| crystal | case | theory | remark | QCC C_Q for In-115 [MHz] | quadrupolar asymmetry parameter ηQ |
|---|---|---|---|---|---|
| InGaZnO4 in the amorphous phase | In atom (bonded to 5 O at 2.04 to 2.29 Å), defect-free, quenched sample 1 | r²SCAN | such values missed their lab check, which had only other elements; a learned potential made the glass | 272 | 0.85 |